At the r²SCAN level, triclinic In6GaSn (space group P-1) shows an ε2 at 3 eV excluding the intraband (Drude) term of 6.2 and an ε2 at 5 eV excluding the intraband (Drude) term of 1.2.
At the r²SCAN level, Fe2PdAl3 (space group P4/mmm) shows a zz component of the Fe electric-field-gradient tensor in its principal axis system of 2.00 ×10²¹ V/m², an EFG asymmetry (Fe) of 0.00, a zz component of the Pd electric-field-gradient tensor in its principal axis system of -1.09 ×10²¹ V/m², an EFG asymmetry (Pd) of 0.00, a magnitude of the Pd quadrupole coupling constant of 17.4 MHz and a highest-frequency Pd NQR line of 5.23 MHz.
At the r2SCAN+rVV10 level, K3Ho2ErSe6 (space group C2/m) shows a V/N of 28.0 Å³ per atom.
At the r2SCAN+U level, cubic Li6MnBr8 (space group Fm-3m) shows a maximum spin moment within an atomic sphere of 4.56 μ_B.
At the r²SCAN level, orthorhombic Fe5Zn3 (space group Cmmm) shows a 11 component of the elastic stiffness tensor in Voigt notation of 158 GPa, a 12 component of the elastic stiffness tensor in Voigt notation of 136 GPa, a 13 component of the elastic stiffness tensor in Voigt notation of 124 GPa, a 22 component of the elastic stiffness tensor in Voigt notation of 169 GPa, a 23 component of the elastic stiffness tensor in Voigt notation of 145 GPa and a 33 component of the elastic stiffness tensor in Voigt notation of 166 GPa.
At the r²SCAN level, tetragonal Hf3TiZn2 (space group P4/mmm) shows a magnetization M of 0.00 μB per atom.
According to r²SCAN, tetragonal Ta5Nb4Au (space group P4/mmm) has a shear modulus of 51.9 GPa, an elastic modulus of 143 GPa, a Poisson coefficient of 0.38, a calculated density of 13.6 g/cc, a K of 193 GPa and a universal anisotropy of 0.17.
At the r2SCAN+rVV10 level, monoclinic BiSnS2Cl (space group C2/m) shows an enthalpy of formation of -0.65 eV per atom.
At the r²SCAN level, hexagonal Ti4Ga3 (space group P6_3/m) shows an ε2 at 0.5 eV excluding the intraband (Drude) term of 54, an ε2 at 0.75 eV excluding the intraband (Drude) term of 52, an ε2 at 1 eV excluding the intraband (Drude) term of 38, an ε2 at 1.25 eV excluding the intraband (Drude) term of 30, an ε2 at 1.5 eV excluding the intraband (Drude) term of 28 and an ε2 at 2 eV excluding the intraband (Drude) term of 21.
At the r²SCAN level, tetragonal Mg2PdBi (space group P4/mmm) shows a DOS at EF of 0.35 per eV per atom.
At the r2SCAN+rVV10 level, triclinic C12H8CuN5S2 (space group P-1) shows a H 1s electron count per atom (filled states) of 0.6, a centroid of the occupied H 1s PDOS (E_VBM = 0) of -6.76 eV, a S 3p electron count per atom (filled states) of 3.8 and a centroid of the occupied S 3p PDOS (E_VBM = 0) of -4.41 eV.
At the r²SCAN level, tetragonal Sr2Au4InAl3 (space group P-4m2) shows a Sr-4d N(EF) per eV per Sr atom of 0.55, an Au-5d N(EF) per eV per Au atom of 0.089, an In-5s N(EF) per eV per In atom of 0.040, an In-5p N(EF) per eV per In atom of 0.50 and an Al-3p N(EF) per eV per Al atom of 0.55.
According to r²SCAN, orthorhombic BaReH9 (space group Cmcm) has a mean Ba Bader volume of 26.2 Å³, a mean Re Bader volume of 13.4 Å³ and a mean H Bader volume of 8.2 Å³.
According to r²SCAN, orthorhombic Mg14MnSn (space group Amm2) has a mean Mg Bader volume of 14.4 Å³, a mean Mn Bader volume of 49.8 Å³ and a mean Sn Bader volume of 48.3 Å³.
According to r²SCAN, Cu5Sn4 (space group P21/c) has a density of states at the Fermi energy including spin-orbit interaction of 0.32 per eV per atom.
At the r2SCAN+rVV10 level, triclinic Cu2PtBr5 (space group P1) shows a separation of the two highest valence bands in the VBM spin channel of 0.07 eV.
At the r2SCAN+rVV10 level, C14H14CdO8 (space group P-1) shows a 11 component of the elastic stiffness tensor in Voigt notation of 46.7 GPa, a 12 component of the elastic stiffness tensor in Voigt notation of 15.8 GPa, a 13 component of the elastic stiffness tensor in Voigt notation of 21.0 GPa, a 22 component of the elastic stiffness tensor in Voigt notation of 28.2 GPa, a 23 component of the elastic stiffness tensor in Voigt notation of 26.5 GPa and a 33 component of the elastic stiffness tensor in Voigt notation of 56.4 GPa.
At the r²SCAN level, monoclinic Ba2AgAu2 (space group C2/m) shows a shear modulus of 14.7 GPa, an elastic modulus of 38.5 GPa, a Poisson coefficient of 0.31, a calculated density of 8.30 g/cc, a K of 32.7 GPa and a universal anisotropy of 0.26.
At the r2SCAN+rVV10 level, trigonal CaHfBr6 (space group P-31m) shows a magnitude of the Hf quadrupole coupling constant of 295 MHz, a highest-frequency Hf NQR line of 63.2 MHz, a zz component of the Br electric-field-gradient tensor in its principal axis system of 14.1 ×10²¹ V/m², an EFG asymmetry (Br) of 0.93, a magnitude of the Br quadrupole coupling constant of 105 MHz and a highest-frequency Br NQR line of 59.7 MHz.
According to r2SCAN+rVV10, monoclinic Na2Cd3Cl8 (space group C2/m) has an E_above_hull of 16 meV atom⁻¹, a crystal binding energy relative to isolated atoms of 2.92 eV per atom and a calculated density of 3.36 g/cc.
At the HSE level, monoclinic Zn2NiAsO6 (space group C2/c) shows a magnitude of the largest Ni magnetic moment within atomic spheres of 0.91 μ_B.
At the r²SCAN level, BaC8 (space group P6/mmm) shows a 11 component of the elastic stiffness tensor in Voigt notation of 658 GPa, a 12 component of the elastic stiffness tensor in Voigt notation of 88.0 GPa, a 13 component of the elastic stiffness tensor in Voigt notation of 17.2 GPa, a 33 component of the elastic stiffness tensor in Voigt notation of 118 GPa and a 44 component of the elastic stiffness tensor in Voigt notation of 11.7 GPa.
At the HSE level, Ag5AuF6 (space group C2/m) shows a theoretical smallest direct band-gap energy Eg,dir of 2.15 eV, a theoretical band gap with SOC of 1.76 eV and a theoretical lowest direct energy gap with spin–orbit effects of 2.15 eV.
According to r²SCAN, hexagonal LaNbSi3 (space group P6_3/mmc) has a mean Bader effective charge QB of La of 1.53 e, a mean Bader effective charge QB of Nb of 0.80 e and a mean Bader effective charge QB of Si of -0.78 e.